Simulation summary

r2SCAN+rVV10 gives tetragonal CrO$_{2}$(100) grown on TiO$_{2}$(100) (P4$_{2}$/mnm) a shortest interatomic distance across the interface of 1.92 Å and an interface dipole Δ of -0.76 eV.

HSE06+SOC gives the InAs/In$_{0.125}$Ga$_{0.875}$P$_{0.125}$Sb$_{0.875}$ interface, strained to GaSb (001) a conduction band offset ΔE$_{c}$ (positive if lower in the first layer) of 0.746 eV, a valence band offset ΔE$_{v}$ (positive if lower in the second layer) of -0.544 eV, a theoretical bandgap of the first layer of 0.263 eV and a theoretical bandgap of the second layer of 0.464 eV.

r2SCAN predicts that amorphous Zr$_{0.4}$Ti$_{0.6}$O$_{2}$ on top of InGaAs$_{2}$ (remark: a learned potential made the glass; this method failed its lab check) has an insulator mass density ρ of 4.085 g/cc and an optical dielectric constant of the insulator of 4.584.

HSE06 gives Mg in place of In at the interface of TiN(001) on InP(001) (1.43×10¹⁴ per cm²) (remark: a nearly equal site gives another shift; the Fermi level reaches a band edge; a lone dopant may differ; an idealized interface; the same calculation in r2SCAN failed its lab check on Si and Ge) a barrier height for electrons (Φ$_{B}$,n) of 0.77 eV and a hole Schottky barrier height of 0.58 eV.